formula	case	theory	remark	site-averaged initial-state O 1s CLBE shift relative to the same sites without the defect [eV]
amorphous phase of In-Ga-Zn-O with 2:1:3 cation stoichiometry	11 non-hydroxyl O atoms (those within 4 Å of the defect) at interstitial H (charge -1; as a hydroxyl; nearest metals In at 2.5 Å, Zn at 2.7 Å, In at 2.8 Å, In at 2.8 Å and In at 3.1 Å)	r2SCAN	not checked against measurements; a learned potential made the glass; it may ionize in a larger cell; metals trap two of the electrons, and in HSE06 such forms are almost never as stable as charge +1; includes a lasting rearrangement of the glass; without the cell's charged background, about 0.2 eV higher per unit of positive charge	-0.03
In-Zn-O in the amorphous phase (In:Zn at. ratio 1:1)	15 non-hydroxyl O atoms (those within 4 Å of the defect) at interstitial H (charge +1; as a hydroxyl; nearest metals Zn at 2.4 Å, Zn at 2.6 Å, In at 2.6 Å, In at 2.8 Å and In at 3.0 Å)	r2SCAN	not checked against measurements; a learned potential made the glass; without the cell's charged background, about 0.2 eV higher per unit of positive charge	0.15